DFT results

Q: What does DFT-r2SCAN give for Ce₂N₂H (space group P3̄m1, no. 164)?
A: The real part of the dielectric function at 633 nm is 13 and the Im(ε) at 633 nm is 1.8.

Task: estimate the DFT-r2SCAN result for MgAgGa6 (space group Cmmm).
Answer: real part of the dielectric function at 633 nm -46 and Im(ε) at 633 nm 19